Simulation summary

[LAK on r²SCAN geometries] amorphous InZnO_x (In/Zn = 1/5), O atom (bonded to 1 In and 3 Zn; 3.60 Å from the defect) at an O vacancy (charge +2; the missing O was bonded to 2 In and 2 Zn; nearest metals In at 1.8 Å, Zn at 2.2 Å, Zn at 2.5 Å, In at 2.9 Å and Zn at 3.2 Å) (remark: such values missed their lab check; a learned potential made the glass): C_Q (e²qQ/h) of ¹⁷O = 2.07 MHz
[rev-vdW-DF2] reaction Mo(OH)* → Mo* + OH* on Mo/N-terminated β-Mo2N(001): molybdenum-oxygen distance in the activated complex (bond being broken) = 2.94 Å, TS imaginary mode frequency with a frozen slab (absolute value) = 142 cm⁻¹, net atomic Bader charges summed over the adsorbate in the transition state = -0.57 e, ZPE correction to the forward barrier = 0.01 eV
[PBEsol on HSE06 geometries] beta-trisilicon tetranitride, P_N, S = 1/2 center of charge -1 and roughly C1 symmetry, on the N site coordinated by 3 Si at 1.74 Å on average (remark: this charge is never the stable one): total spin population on the N atoms = 0.37 electrons, total spin population on the P atoms = 0.01 electrons, total spin population on the Si atoms = 0.63 electrons
[HSE06 + transition-state theory with a kT/h prefactor] regular O atom near the interface of amorphous Al2O3 on ZnO(11-20), 0.8 Å into the amorphous Al2O3 from interface 2, total charge +1, reaction: O-H → H on another O, sought towards the channel's middle (remark: one path at one site in one model; the products have a lower arrangement; not checked against measurements): log10 of the ZPE-corrected reverse rate constant in s⁻¹ at 125 °C = 2.6, log10 of the ZPE-corrected reverse rate constant in s⁻¹ at 400 °C = 7.0
[HSE06] monoclinic gallium sesquioxide, Ti_Ga, 4i site, CN = 6 (O), mean d = 2.00 Å (remark: less sure for a partly filled d or f shell; the host's gap may be too narrow; this method missed its lab check): transition level ε(1+/0) measured from the VBM = 3.52 eV, transition level ε(1+/0) measured down from the CBM = 0.70 eV
[HSE06 on r²SCAN geometries] amorphous Ga-Zn oxide (Ga:Zn = 1:5), O atom (bonded to 4 Zn; 3.84 Å from the defect) at an O vacancy (charge +2; the missing O was bonded to 4 Zn; nearest metals Zn at 2.1 Å, Zn at 2.3 Å, Zn at 2.3 Å, Zn at 2.4 Å and Zn at 2.9 Å) (remark: such values missed their lab check; a learned potential made the glass): C_Q (e²qQ/h) of ¹⁷O = 1.74 MHz
[LDA] rutile TiO2 with 1 Be for Ti and 1 O vacancy in 12 formula units, lowest arrangement found, stress-free, space group P1, the ideal rutile cell's axes a ≤ b, single domain at 0 K and fixed strain (remark: the same calculation in r2SCAN+rVV10 missed its lab check; the cell is polar, so this may be a frozen ferroelectric's response; undoped rutile TiO2 comes out much too soft): relative permittivity ε_r in the c direction from the D–E chord between ±1 MV/cm = 139, field-induced polarization at 1 MV/cm along c (stiffer field polarity) = 11.26 μC cm⁻², dielectric energy density at 1 MV/cm along the stiffer of the ±c directions = 5.20 J/cm³, induced polarization at 1 MV/cm in the softer direction along the c axis = 13.25 μC cm⁻², ESD at 1 MV/cm (along c, softer polarity) = 6.37 J/cm³
[HSE06] zircon-type hafnium(IV) silicate, Sb_Si (remark: this charge state isn't settled): minimum Sb–O interatomic distance in charge state -3 = 2.01 Å, off-centre displacement of the Sb atom at charge -3 = 0.92 Å
[r²SCAN on HSE06 geometries] ZnO (zinc monoxide), V_Zn-N_O, charge +1, spin 1, about C1 symmetry, nucleus: O with 4 Zn at 1.94 to 1.98 Å, 3.34 Å from the atom with the most spin (remark: in a test radical the isotropic part was over 25% off the all-electron value): isotropic hyperfine interaction with the oxygen-17 nucleus = -4.68 MHz, anisotropic part b of the ¹⁷O hyperfine interaction (A∥ = a_iso + 2b) = -1.54 MHz
[r²SCAN+rVV10//rev-vdW-DF2] reaction AlCpI* → AlI* + (Cp)* on Al/Ni-terminated NiAl(110) (remark: this method puts whole depositions too far uphill): reaction energy relative to isolated adsorbed species, without coadsorbate interactions = 0.00 eV
[PBEsol] Pca21-phase HfO2 doped with 6.25% Y and 6.25% Gd (cation-site basis) and containing 3.12% compensating O vacancies (O-site basis), stress-free, Hf28Y2Gd2O62 SQS supercell, one configuration (remark: not checked against measurements): ε_∞ (mean) = 4.99
[ωB97M-V//ωB97X-D3(BJ)] gas-phase dissociative electron attachment e⁻ + AlH2(OtBu) → AlH(OtBu) + H⁻ (remark: not checked against measurements): thermodynamic threshold energy at 0 K = 2.89 eV
[r²SCAN with HSE06 band edges] zinc-blende Ge0.5Si0.5, Hf_Ge, atoms exchanged with reservoirs of the pure elements (remark: not checked against measurements): defect formation energy at mid-gap = 2.48 eV, energetically most favorable charge state, Fermi level halfway between VBM and CBM = 0.00 e
[r²SCAN+rVV10] single Ag adatom on a pseudomorphic Ag monolayer on Mo(110) (remark: this method missed its lab check on metal adatoms; the clean slab's structure differs between functionals; the added element's arrangement is assumed): adsorption energy relative to the free atom (negative = bound) = -2.611 eV
[transition-state theory on HSE06-D3(BJ)//r²SCAN+rVV10] Si(100)-(2×1):H with one H per dimer atom, reaction Si-H* + TiBr4 → Si-Br* + TiHBr3, surface cell area 1.18 nm², p = 10 Pa (remark: r2SCAN+rVV10 missed its lab check on sticking probabilities): Arrhenius activation energy of the surface reaction starting from the adsorbed state at 250 °C = 0.91 eV, log k (base 10, k in s⁻¹) for the surface reaction from the adsorbed state at 250 °C = 3.3, log10 of the reverse rate constant in s⁻¹ at 250 °C = 11.0, log10 of the reaction probability at 250 °C = -8.1
[r2SCAN] amorphous InGaO_x (In/Ga = 1/1), Ga atom (bonded to 4 O; 3.67 Å from the defect) at an O vacancy (charge +2; the missing O was bonded to 2 In and 1 Ga; nearest metals In at 2.1 Å, Ga at 2.5 Å, In at 2.6 Å, In at 3.2 Å and In at 3.3 Å) (remark: such values missed their lab check; a learned potential made the glass; includes a lasting rearrangement of the glass): ⁷¹Ga quadrupolar coupling constant C_Q = 8.1 MHz, EFG tensor asymmetry = 0.42